First-principles data

crystal; symmetry; method; energy relative to the composition-weighted average of WMoSSe3 and WMoSTe3 in their Pm forms [meV per atom]
monoclinic WMoSTe2Se; Pm; PET-OMat-S+D3(BJ) (machine-learned potential); -1.046